Computed values

An In atom (bonded to 5 O; 2.56 Å from the defect) at interstitial H (charge -1; as a hydroxyl; nearest metals In at 2.4 Å, In at 2.5 Å, In at 2.6 Å, Zn at 2.6 Å and In at 2.9 Å) in amorphous In-Zn oxide (In:Zn = 2:1) was studied in LAK on r2SCAN geometries (remark: such values missed their lab check, which had only other elements; a learned potential made the glass; the structure isn't a minimum in HSE06; it may ionize in a larger cell; metals trap two of the electrons, and in HSE06 such forms are almost never as stable as charge +1; includes a lasting rearrangement of the glass), where its C_Q(¹¹⁵In) equals -169 MHz.

Within r2SCAN on HSE06 geometries, the W–La complex (W_Hf–La_Zr) in ordered Hf0.5Zr0.5O2 in #7 (polar orthorhombic phase, Hf and Zr in alternate (001) planes, charge -3, spin 1, about C1 symmetry, nucleus: W with 6 O at 2.07 to 2.29 Å and 1 Zr at 2.85 Å, part of the defect and with the most spin) (remark: transition-metal guests' couplings missed their lab check; the orbital term is left out, and may be large; the isotropic part lacks core polarization; in a test radical the isotropic part was over 25% off the all-electron value) is found to have an anisotropic ¹⁸³W hyperfine coupling constant b (A∥ = a + 2b) of -3.19 MHz.